First-principles data

With r2SCAN meta-GGA, we obtain for ScInGa2S6 [P31] a shear modulus μ of 17 GPa and a Young's modulus of 42 GPa. With r2SCAN+U, we obtain for Na$_3$Li$_2$Cu$_3$Ti$_4$O$_{12}$ [C2/m] a shear modulus μ of 54 GPa and a Young's modulus of 141 GPa. Calculations on ZrSi$_2$O$_6$ [C2/c] with r2SCAN meta-GGA yield a shear modulus μ of 57 GPa and a Young's modulus of 144 GPa. With r2SCAN meta-GGA, we obtain for RhIr$_2$Sn$_3$ intermetallic [Amm2] a shear modulus μ of 77 GPa and a Young's modulus of 201 GPa. Calculations on Ag$_2$V$_2$Te$_3$ (silver vanadium telluride) [P6$_3$/mmc] with r2SCAN meta-GGA yield a shear modulus μ of 30 GPa and a Young's modulus of 78 GPa. With r2SCAN meta-GGA, we obtain for Na$_{12}$HfO$_6$ (sodium hafnium oxide) [R$\bar{3}$] a shear modulus μ of 15 GPa and a Young's modulus of 37 GPa. Calculations on TaVO4 [I41md] with r2SCAN+U yield a shear modulus μ of 105 GPa and a Young's modulus of 274 GPa. With r2SCAN meta-GGA, we obtain for Mn$_2$IrBe$_3$ intermetallic [P6$_3$/mmc] a shear modulus μ of 98 GPa and a Young's modulus of 233 GPa. Calculations on MnCoGe$_2$ (manganese cobalt germanide) [P2$_1$] with r2SCAN meta-GGA yield a shear modulus μ of 72 GPa and a Young's modulus of 179 GPa. Calculations on SrPt$_2$B$_2$C [I4/mmm] with r2SCAN meta-GGA yield a shear modulus μ of 77 GPa and a Young's modulus of 202 GPa. Calculations on KYHf$_3$CN$_4$ [R$\bar{3}$m] with r2SCAN meta-GGA yield a shear modulus μ of 100 GPa and a Young's modulus of 247 GPa. Calculations on Sr$_3$Lu$_4$O$_9$ (strontium lutetium oxide) [R32] with r2SCAN meta-GGA yield a shear modulus μ of 57 GPa and a Young's modulus of 150 GPa. Calculations on TlTaW$_2$Te$_6$ (thallium tantalum tungsten telluride) [P$\bar{6}$2m] with r2SCAN+rVV10 yield a shear modulus μ of 22 GPa and a Young's modulus of 55 GPa. With r2SCAN+rVV10, we obtain for SbAsSe3 [P21/c] a shear modulus μ of 14 GPa and a Young's modulus of 34 GPa. With r2SCAN+rVV10, we obtain for NaGe$_3$P$_3$ [Pmc2$_1$] a shear modulus μ of 20 GPa and a Young's modulus of 50 GPa. With r2SCAN meta-GGA, we obtain for TlSn$_4$ intermetallic [R$\bar{3}$m] a shear modulus μ of 14 GPa and a Young's modulus of 37 GPa. With r2SCAN meta-GGA, we obtain for Hf$_2$IrAl$_3$ intermetallic [Ama2] a shear modulus μ of 99 GPa and a Young's modulus of 247 GPa. With r2SCAN meta-GGA, we obtain for SbNOF₈ [P1] a shear modulus μ of 7 GPa and a Young's modulus of 17 GPa. Calculations on CsAu3Ga4 [P4/mmm] with r2SCAN+rVV10 yield a shear modulus μ of 13 GPa and a Young's modulus of 34 GPa. With r2SCAN+rVV10, we obtain for TiNBr [P4/nmm] a shear modulus μ of 24 GPa and a Young's modulus of 60 GPa. With DFT (PBEsol), we obtain for BeMoO4 [F-43m] a shear modulus μ of 27 GPa and a Young's modulus of 74 GPa. With r2SCAN+rVV10, we obtain for Sr8Sb4SeS [I-4] a shear modulus μ of 20 GPa and a Young's modulus of 51 GPa. Calculations on BaUO$_4$ (barium uranium oxide) [Pbcm] with r2SCAN+U yield a shear modulus μ of 41 GPa and a Young's modulus of 109 GPa. Calculations on BaGe$_2$P$_2$ [R$\bar{3}$m] with r2SCAN meta-GGA yield a shear modulus μ of 39 GPa and a Young's modulus of 92 GPa. With r2SCAN meta-GGA, we obtain for Co$_3$Pt intermetallic [Pm$\bar{3}$m] a shear modulus μ of 101 GPa and a Young's modulus of 260 GPa. With r2SCAN+rVV10, we obtain for Hf(TeO3)2 [P21/c] a shear modulus μ of 43 GPa and a Young's modulus of 107 GPa. Calculations on Pb$_3$Sn intermetallic [P6$_3$/m] with r2SCAN+rVV10 yield a shear modulus μ of 9 GPa and a Young's modulus of 26 GPa. Calculations on Hf$_2$TiSnC$_2$ (hafnium titanium tin carbide) [P6$_3$/mmc] with r2SCAN meta-GGA yield a shear modulus μ of 117 GPa and a Young's modulus of 284 GPa. With r2SCAN meta-GGA, we obtain for Sn$_2$Ge$_3$PI [Fdd2] a shear modulus μ of 27 GPa and a Young's modulus of 69 GPa. With r2SCAN meta-GGA, we obtain for Y3Zn2Al2Si4P [R3m] a shear modulus μ of 50 GPa and a Young's modulus of 126 GPa. With r2SCAN meta-GGA, we obtain for Ba$_3$WC$_3$ (barium tungsten carbide) [P6$_3$] a shear modulus μ of 10 GPa and a Young's modulus of 28 GPa. Calculations on GeSi$_2$ [P$\bar{3}$m1] with r2SCAN+rVV10 yield a shear modulus μ of 65 GPa and a Young's modulus of 157 GPa.